organosilicate glass (SiCOH) with one methyl group to three Si (modelled as Si30C10O55H30), one NH3 molecule, at one cell's lowest site, centred 2.8 Å from the nearest atom of the undisturbed glass, closest contact H to O 2.44 Å
functional: r2SCAN on r2SCAN+rVV10 geometries
remark: not checked against measurements; the glass is a bond-switching model
incorporation energy relative to the isolated gas species (negative if bound): -0.25 eV

clean α-Al2O3(0001), C atom (bonded to H and 2 C; one of 4 alike) of intact adsorbed benzotriazole, coverage 0.73 per nm²
functional: r2SCAN on r2SCAN+rVV10 geometries
remark: less sure, as electrons probably drifted into a level that the hole pulls down
C Bader charge (core-hole state, incl. hole charge): -1.23 e
change in adsorbate Bader electron population from the ground state to the core-hole state (overestimates electron transfer): 0.11

aqueous cleavage of the Si-H bond of Si(SiH3)3-H (a cluster model of silicon) by water (helped by F⁻), 3 further explicit waters, etchant at 1 mol/L, an alternative to the lowest path found, associative path
functional: DLPNO-CCSD(T)/CBS//B3LYP-D4 plus ωB97M-V/SMD solvation
remark: this method missed its lab check
effective activation Gibbs energy at 25 °C (maximum rise above the lowest preceding minimum, reactants included): 161.1 kJ mol⁻¹

reaction Ni(dmap)2(g) + 2 SiH3Cl(g) → NiSi2(s) + CH3N(CH3)CH2C(CH3)O(g) + CH3CHCH2(g) + CH3NCH2(g) + 2 H2(g) + 2 HCl(g) + H2O(g), dmap: 1-dimethylamino-2-propoxide
functional: rev-vdW-DF2
remark: this method missed its lab check, putting depositions too far uphill
ΔE_elec of reaction: 1.62 eV
ΔG at 200 °C with each gas at 1 bar: -2.60 eV
ΔG at 300 °C with each gas at 1 bar: -3.39 eV
ΔG at 400 °C with each gas at 1 bar: -4.19 eV

normal Hf-O bond near the interface of a-HfO2 on a-InGa3Zn2O8, 3.0 Å into the amorphous HfO2 from interface 1, total charge 0, reaction: among the atoms of Hf-O + HF, a step that breaks O-Hf, O-H, O-Hf, O-Hf, Hf-O, Hf-O and Hf-F and forms Zn-O, O-Hf, O-Hf, O-Hf, O-Hf, O-Hf, O-H, Hf-F, Hf-O, Hf-F and Hf-O
functional: RPBE
remark: one path at one site in one model; may include a change elsewhere in the stack; not checked against measurements
energy of the reaction-path starting point relative to the neutral site and HF at infinite separation: 0.13 eV
ΔEFS vs. neutral site + HF(g): 0.20 eV

the aqueous equilibrium [Zn(H2O)6]²⁺ + NH3 ⇌ [Zn(NH3)(H2O)5]²⁺ + H2O
functional: PBE0-D3(BJ)/SMD//B3LYP-D4 with no outer waters
remark: the same calculation in ωB97M-V/SMD missed its lab check; the method's mean absolute error on like measurements is 8.8 log units
log₁₀ K_bind (25 °C): 5.9

uncovered (-111) face of HfO2 in the monoclinic phase, one impact of a neutral 75 eV Ar atom, incident along the normal, aimed at a point 0.1 Å from the highest Hf atom, on a line that passes 1.69 Å from O at the top and 0.10 Å from Hf 0.9 Å below the top, slab at 0 K, depths below the host's highest atom, negative above it
functional: r2SCAN molecular dynamics
remark: the pseudopotentials make the closest collision's repulsion too high; one trajectory, not a mean
projectile kinetic energy at 20.8 fs: 3.69 eV
projectile kinetic energy at 27.3 fs: 31.05 eV
projectile kinetic energy at 32.6 fs: 32.02 eV
projectile kinetic energy at 37.8 fs: 32.19 eV
projectile kinetic energy at 43 fs: 32.20 eV

gas-phase ion-pair formation e⁻ + Sn(OMe) → Sn⁺ + OCH3⁻ + e⁻
functional: ωB97M-V//ωB97X-D3(BJ)
remark: not checked against measurements
thermodynamic threshold energy at 0 K: 8.66 eV

clean (111) facet of Cu, reaction [C4H9N]H* + RuO4 → [C4H9N]ORuO2(OH)* at a full inhibitor layer of butylamine (bound by BuNH2 → C4H10N* + ½ H2; 6.1 per nm²), 1.48 nm² cell
functional: r2SCAN+rVV10
remark: not checked against measurements
ΔEr for forming the adsorbed products from the non-interacting reactants: -1.22 eV

SiOCH, modeled as methylated amorphous SiO2 with 2.8 Si-CH3 and 1.4 OH per nm², reaction O-H* + MoF6 → O-MoF5* + HF, 1.45 nm² cell, gas at 10 Pa
functional: transition-state theory on r2SCAN+rVV10
remark: not checked against measurements; one patch of a glass that a learned potential made; the slab may have a lower form
kB T² d ln k_des/dT for the gaseous product at 250 °C: 0.28 eV
base-10 logarithm of the Arrhenius A factor for release of the gaseous product from the surface, in s⁻¹, at 250 °C: 15.3
lg(k_des/s⁻¹) for gaseous product desorption, T = 250 °C: 12.6

a shorted capacitor of polar (Pca21) Hf0.5Zr0.5O2 (111) between Rh(111) electrodes, 6 cation planes thick, ordered alloy, fcc Rh strained to fit the film, abrupt single-domain model, polarization counted from cubic fluorite, polarized from bottom to top, with one O vacancy just above cation plane 1 from the bottom (by its place in the cubic fluorite), on a site that is fourfold in the bulk, one per 45 Å², neutral cell, planes counted from the interface that the polarization points away from
functional: r2SCAN+rVV10
remark: not checked against measurements
layer-resolved density of states at EF for cation layer 1: 0.061 per eV per cation
layer-resolved density of states at EF for cation layer 2: 0.0034 per eV per cation
layer-resolved density of states at EF for cation layer 3: 0.00019 per eV per cation
layer-resolved density of states at EF for cation layer 4: 0.00022 per eV per cation
layer-resolved density of states at EF for cation layer 5: 0.0041 per eV per cation
layer-resolved density of states at EF for cation layer 6: 0.078 per eV per cation

gas-phase dissociation Mo(NtBu)Br2⁺ → Mo(NtBu)Br⁺ + Br
functional: ωB97M-V//ωB97X-D3(BJ)
remark: not checked against measurements
dissociation energy (T = 0 K): 2.93 eV

the reaction SiClI* → SiCl* + I* on Si-terminated tetragonal WSi2(112)
functional: optB88-vdW//rev-vdW-DF2
remark: not checked against measurements
reaction energy for separately adsorbed reactants and products: -0.26 eV

an isolated pair of neutral Cd and In atoms, lowest electronic state found, relative to the separate atoms
functional: scalar-relativistic LDA
remark: not checked against measurements
interaction potential at an internuclear distance of 1.4 Å: 47.90 eV
interaction potential at an internuclear distance of 1.5 Å: 31.16 eV
interaction potential at an internuclear distance of 1.6 Å: 20.18 eV
interaction potential at an internuclear distance of 1.8 Å: 8.308 eV
interaction potential at an internuclear distance of 2 Å: 3.124 eV
interaction potential at an internuclear distance of 2.2 Å: 0.835 eV

bare C54 TiSi2(001) surface, reaction HfCl4 → HfCl4* (between the inhibitors) at a full inhibitor layer of (dimethylamino)trimethylsilane (bound by SiMe3(NMe2) → SiC3H9* + C2H6N*; 1.3 per nm²), 1.57 nm² cell, gas at 10 Pa
functional: transition-state theory on optB88-vdW//r2SCAN+rVV10
remark: not checked against measurements; from a constrained structure, not a true saddle; the inhibitors move aside, over an unknown barrier; the slab has a lower form; the top may be a constrained point on the way into the layer; with estimated vibrations
kB T² d ln k/dT for the reaction from the adsorbed state at 250 °C: 0.07 eV
log k (base 10, k in s⁻¹) for the surface reaction from the adsorbed state at 250 °C: 12.8
common logarithm of the rate coefficient for the reverse process (per second) at 250 °C: -1.2
log10 of the reaction probability per impingement at T = 250 °C: -0.1

polar orthorhombic Hf0.5Zr0.5O2 (space group Pca2_1) with 3.12% of the cations replaced by Al and 3.12% by Ta, stress-free, one quasi-random Hf15Zr15AlTaO64 cell, lowest unconstrained path found for polarization reversal in 32 formula units
functional: DFT-LDA
remark: not checked against measurements
ferroelectric switching energy barrier: 35.7 meV per formula unit

w-CoO(0001) with a bridging OH density of 5.7 × 10¹⁴ cm⁻² (Co native oxide model), reaction O-H* + Ru(EtCp)2 → O-Ru(EtCp)* + EtCpH (Ru(EtCp)2 = bis(ethylcyclopentadienyl)ruthenium) at a full inhibitor layer of aniline (bound by aniline + OH* → C6H6N* + H2O; 3.6 per nm²), 1.40 nm² cell
functional: rev-vdW-DF2//r2SCAN+rVV10
remark: not checked against measurements; other bonds change too; this method nearly closes the oxide's gap
ΔEr for forming the adsorbed products from the non-interacting reactants: 1.16 eV
reaction energy between isolated reactants and isolated products: 1.17 eV

SrTiO3–BaTiO3 perovskite superlattice with (110) orientation, 1 and 3 cation planes in turn, stress-free
functional: r2SCAN+rVV10
remark: not checked against measurements
ΔEf w.r.t. 0.25 SrTiO3 + 0.75 BaTiO3 (both perovskite): 18.7 meV per formula unit

Ir in Fm-3m, free-standing 3.11 nm thick (111) film, 14 atomic layers, with 7.8 O atoms/nm² adsorbed in an ordered layer on the top face, 300 K, current along [10-1], by projection on atomic spheres
functional: r2SCAN meta-GGA
proportion of conductance from surface states in the ballistic limit (weight within 5 Å of the surface exceeding 75%): 0.0 %

H interstitial near the Si(111) interface with SiO2, 9.0 Å into the Si from interface 2, bonded to 2 Si at charge +1, bonded to 1 Si at charge -1
functional: TASK
remark: one site in one model; a metastable level in HSE06; the same calculation in HSE06 missed its lab check
+1/0 trap level above the silicon valence band edge: 0.75 eV
0/-1 trap level above the silicon valence band edge: 0.57 eV

SiH3 adlayer on the Rh(211) surface, 1.07 nm² cell
functional: RPBE//rev-vdW-DF2
mean formation energy per adsorbate at 2.8 per nm², against SiH4(g) and H2(g): -2.11 eV

(010) surface of fluorinated β-Ga2O3, 11.6 F atoms/nm², reaction Ga* + 3 F* + 3 iPrOH(g) → Ga vacancy + Ga(OiPr)3(g) + 3 HF(g) at a top Ga atom (originally bonded to 3 F and 2 O), 1.37 nm² cell
functional: rev-vdW-DF2//r2SCAN+rVV10
remark: r2SCAN+rVV10 missed its lab check on which materials etch; the surface is metastable, as it has a lower form
overall ΔE per removed atom: 4.58 eV

reaction AlCpCl* → AlCl* + (Cp)* on Al/Ir-terminated IrAl(110)
functional: RPBE//rev-vdW-DF2
remark: this method puts whole depositions too far uphill
reaction energy for separately adsorbed reactants and products: 0.05 eV

tetragonal (P42/nmc) Hf0.5Zr0.5O2 with La on 6.25% of the cation sites, Ti on 3.12% of the cation sites and compensating vacancies on 1.56% of the O sites, stress-free, one quasi-random Zr15Hf14La2TiO63 cell
functional: HSE06 hybrid DFT
remark: the same calculation in r2SCAN+rVV10 missed its lab check; the tetragonal cell is distorted, and is tetragonal only on average
orientationally averaged static dielectric constant, clamped cell: 42.2
lowest principal static dielectric constant at constant strain: 21.1
middle eigenvalue of the static dielectric tensor at fixed strain: 43.7
largest principal static relative permittivity ε^S: 61.8

first intermediate in the aqueous cleavage of the Si-O bond of Si(OSiH3)3-OSiH3 (a cluster model of SiO2) by HF with H3O⁺, 3 further explicit waters, etchant at 1 mol/L, its parts already together, associative path; at this point: adduct
functional: ωB97M-V/SMD//B3LYP-D4
Wiberg bond order (WBO) of the silicon–oxygen bond to the leaving group: 0.51
IAO-derived charge of the silicon center: 1.89 e
IAO charge on the leaving O: -0.96 e
new-bond Si–F Wiberg index: 0.46

orthorhombic Hf0.5Zr0.5O2 (Pbcn, nonpolar) doped with 6.25 cation% Ga and 3.12 anion% F, stress-free, one quasi-random Hf15Zr15Ga2O62F2 cell
functional: r2SCAN meta-GGA
remark: not checked against measurements
theoretical energy band gap (counting any defect levels): 4.91 eV

Ba-doped orthorhombic Pbcn HfO2 with 6.25% of cation sites doped and charge-compensating O vacancies on 3.12% of O sites, stress-free, one quasi-random Hf30Ba2O62 cell
functional: r2SCAN meta-GGA
remark: not checked against measurements
pseudocubic short-axis length: 5.002 Å
intermediate pseudocubic lattice constant: 5.198 Å
longest pseudocubic lattice parameter: 5.634 Å

4H-SiC, H-As pair (H_i–As_Si), 4H polytype, charge +1, spin 1/2, on the quasi-cubic site of Si, about Cs symmetry, nucleus: Si with 4 C at 1.87 to 1.89 Å, 3.04 Å from the atom with the most spin, mean of 2 alike
functional: PBEsol on HSE06 geometries
remark: this charge is never the stable one
net unpaired spin inside the atomic Voronoi polyhedron: 0.020 electrons

ZnSe, O replacing Se (O_Se), with the pure elements as reservoirs
functional: HSE06 hybrid DFT
remark: not checked against measurements
formation energy for EF in the middle of the band gap: -0.39 eV
energetically most favorable charge state, Fermi level halfway between VBM and CBM: 0.00 e
ΔEf(q = 0) with the Fermi energy at the VBM: -0.39 eV

gaseous TiF2(NMe2)⁻, triplet, anion of: (dimethylamido)difluorotitanium
functional: B2GP-PLYP-D3(BJ)//ωB97X-D3(BJ)
remark: a ground state's spin is unsure
Eel(S = 0) − Eel(S = 1): 0.05 eV

an isolated pair of neutral He and N atoms, lowest electronic state found, spin-unrestricted
functional: scalar-relativistic r2SCAN
spin-squared expectation value ⟨S²⟩ at 0.05 Å: 0.75
spin-squared expectation value ⟨S²⟩ at 0.07 Å: 0.75
spin-squared expectation value ⟨S²⟩ at 0.1 Å: 0.75
spin-squared expectation value ⟨S²⟩ at 0.125 Å: 0.75
spin-squared expectation value ⟨S²⟩ at 0.15 Å: 0.75
spin-squared expectation value ⟨S²⟩ at 0.2 Å: 0.75

InAs, C replacing In (C_In), charge +1, no free-carrier scattering, 1e20 defects/cm³
functional: PBEsol (partly with r2SCAN force constants) + T-matrix and Boltzmann transport
remark: the same calculation in r2SCAN missed its lab check on dopants that give free carriers; from a small supercell, whose images affect the defect strongly; the host's gap nearly or wholly closes in this functional
average defect scattering rate of 0.5 THz phonons from mass contrast alone: 0.057 ns⁻¹
average defect scattering rate of 1 THz phonons from mass contrast alone: 1.2 ns⁻¹
average defect scattering rate of 1.5 THz phonons from mass contrast alone: 15 ns⁻¹
average defect scattering rate of 2 THz phonons from mass contrast alone: 40 ns⁻¹